DFT results

Zn2AgIr [P4/mmm, No. 123]
functional: r²SCAN
free-carrier plasma frequency: 6.52 eV
RMS Fermi velocity: 9.65 ×10⁵ m/s
product of electrical resistivity ρ and carrier mean free path λ: 11.3 ×10⁻¹⁶ Ω m²
lowest plasma frequency ω_p: 6.20 eV
largest intraband plasma frequency: 7.10 eV
best-axis ρλ: 9.68 ×10⁻¹⁶ Ω m²

Rh3Ge [I4/mcm, No. 140]
functional: r²SCAN
single-crystal elastic constant C11: 360 GPa
single-crystal elastic constant C12: 165 GPa
single-crystal elastic constant C13: 179 GPa
single-crystal elastic constant C33: 385 GPa
single-crystal elastic constant C44: 62.6 GPa
single-crystal elastic constant C66: 85.0 GPa

Zr4Rh3Ge [Pm]
functional: r²SCAN
L* (CIELAB colour): 79
CIE a*: 1
CIELAB b*: 3
C*: 3

Sn6Pd4Ca [I-42m, No. 121]
functional: r²SCAN
L* (CIELAB colour): 80
CIE a*: 1
CIELAB b*: 0.00
C*: 1

UKI6 [C2/m, No. 12]
functional: r²SCAN+rVV10
total magnetic moment per atom: 0.0 μB per atom

Sm2Co17H3 [R-3m]
functional: r²SCAN
free-carrier plasma frequency: 2.87 eV
RMS Fermi velocity: 2.19 ×10⁵ m/s
product of electrical resistivity ρ and carrier mean free path λ: 20.3 ×10⁻¹⁶ Ω m²
lowest plasma frequency ω_p: 2.75 eV
largest intraband plasma frequency: 3.09 eV
best-axis ρλ: 18.1 ×10⁻¹⁶ Ω m²

Al2IrNb [P4/mmm, No. 123]
functional: r²SCAN
free-carrier plasma frequency: 5.03 eV
RMS Fermi velocity: 7.45 ×10⁵ m/s
product of electrical resistivity ρ and carrier mean free path λ: 15.0 ×10⁻¹⁶ Ω m²
lowest plasma frequency ω_p: 4.97 eV
largest intraband plasma frequency: 5.16 eV
best-axis ρλ: 14.5 ×10⁻¹⁶ Ω m²

Y6PSe3S2 [C2/m, No. 12]
functional: r²SCAN
absorption cross section per particle volume (C_abs/V) for a small sphere immersed in water, 400 to 700 nm: 39 μm²/μm³
absorption cross section per particle volume (C_abs/V) for a small sphere immersed in water, 700 to 1350 nm: 6.6 μm²/μm³

ordered BaMg0.5Zn0.5Bi2 [I-4m2, No. 119]
functional: r²SCAN+rVV10
electric field gradient V_zz at Ba: -0.91 ×10²¹ V/m²
EFG asymmetry parameter η at the Ba site: 0.58
unsigned quadrupole coupling constant (QCC) of Ba: 5.21 MHz
max. NQR freq. (Ba): 2.75 MHz
electric field gradient V_zz at Mg: -0.36 ×10²¹ V/m²
EFG asymmetry parameter η at the Mg site: 0.00

AuPt2RhBa8 [P2/m, No. 10]
functional: r²SCAN
single-crystal elastic constant C11: 31.6 GPa
single-crystal elastic constant C12: 15.6 GPa
single-crystal elastic constant C13: 18.6 GPa
single-crystal elastic constant C22: 37.6 GPa
single-crystal elastic constant C23: 18.2 GPa
single-crystal elastic constant C33: 32.1 GPa

PtRh4La2Ge3 [P-4m2, No. 115]
functional: r²SCAN
N_5d(E_F) of La in states/(eV·La atom): 0.53
N_4f(E_F) of La in states/(eV·La atom): 0.084
N_4d(E_F) of Rh in states/(eV·Rh atom): 0.52
N_5d(E_F) of Pt in states/(eV·Pt atom): 0.69
N_4s(E_F) of Ge in states/(eV·Ge atom): 0.046
N_4p(E_F) of Ge in states/(eV·Ge atom): 0.35

ThTl3Cl7 [Cm, No. 8]
functional: r²SCAN+rVV10
CBM effective mass: 4.80 mₑ